Simulation summary

strontium zirconium tin oxide (Sr2ZrSnO6) (space group I4/m, tetragonal) by MACE-MPA-0 (machine-learned potential) → lowest zone-centre optic mode frequency (negative when imaginary) -80.53 cm⁻¹